## gas-phase protonolysis TS for SiCl(CH3)(OCH3)2 + CH3OH → SiCl(OCH3)3 + CH4, reaction path with spin multiplicity 1
ωB97X-D3(BJ) results
r(H–C) for the bond being formed: 1.45 Å
forming-bond H-C Mayer BO: 0.36

## an intermediate of the gas-phase protolysis Ru(C2H5)Cp(CO)2 + CH3CH(CH3)OH → Ru(CH3CH(CH3)O)Cp(CO)2 + C2H6, singlet, in which the incoming O or N is bound to a CO's carbon, off the path
ωB97X-D3(BJ) results
d(H–C) for the bond formed by the reaction: 1.14 Å
Mayer bond order for the hydrogen–carbon bond established in the course of the reaction: 0.78

## the transition state of the gas-phase protolysis TaH3Cp2 + CH3CH2OH → TaH3(CH3CH2O)Cp + CpH, singlet path
ωB97X-D3(BJ) results
r(H–C) for the bond being formed: 1.33 Å
forming-bond H-C Mayer BO: 0.54

## the transition state of the gas-phase reaction Hf(CH3O)(MeCp)2(CH3) + B(OH)(OSiH3)2 → Hf(OB(OSiH3)2)(CH3O)(MeCp)2 + CH4, singlet path; second reactant: a molecular model of boron's hydroxyl; surface modeled: silica
ωB97X-D3(BJ) results
remark: another of the model's groups binds in the highest saddle, which may lie too low
r(H–C) for the bond being formed: 1.44 Å
forming-bond H-C Mayer BO: 0.37

## the transition state of the gas-phase protolysis Ru(CH2CHCH2)2(cod) + HCOOH → Ru(CH2CHCH2)(HCOO)(cod) + CH3CHCH2, singlet path; cod: 1,5-cyclooctadiene
ωB97X-D3(BJ) results
r(H–C) for the bond being formed: 1.52 Å
forming-bond H-C Mayer BO: 0.35

## reactant complex of the gas-phase protolysis Al(CH3CH(CH3)O)(CH3)2 + CH3C(O)OH → Al(CH3CH(CH3)O)(CH3C(O)O)(CH3) + CH4, spin multiplicity 1
ωB97X-D3(BJ) results
d(H–C) for the bond formed by the reaction: 1.95 Å
Mayer bond order for the hydrogen–carbon bond established in the course of the reaction: 0.12